Simulation summary

Ba₂Ga₅Pt₃ in Ibam; r2SCAN; shortest Pt–Ga bond length 2.57 Å; shortest Ba–Ga bond length 3.32 Å
F₃Fe₂O in Amm2; r²SCAN+U; mean Bader basin volume V_Bader of Fe 8.6 Å^3; mean Bader basin volume V_Bader of O 13.6 Å^3; mean Bader basin volume V_Bader of F 12.9 Å^3